Calculated properties

rev-vdW-DF2 predicts that RuCp2 adsorbed on Ru(10-15) precovered with 11.8 H per nm² (A = 1.69 nm²) (remark: an adsorbate's ring lies on the surface, and has nearly left its metal) has a nearest-neighbor distance from adsorbate Ru to surface Ru of 2.58 Å, a d(C_ads–Ru_surf), shortest of 2.13 Å, a max. Ru-C bond length (adsorbate) of 2.45 Å, a Ru–H bond length in the adsorbate of 1.92 Å, a C–H bond length in the adsorbate of 1.15 Å and a longest C–C bond in the adsorbed species of 1.50 Å. rev-vdW-DF2 predicts that Ru(dmbd) adsorbed on Al/Ru-terminated RuAl(110) (dmbd: 2,3-dimethylbutadiene) has a nearest-neighbor distance from adsorbate Ru to surface Ru of 2.33 Å, a d(Ru_ads–Al_surf), shortest of 2.67 Å, a max. Ru-C bond length (adsorbate) of 2.30 Å and a longest C–C bond in the adsorbed species of 1.51 Å.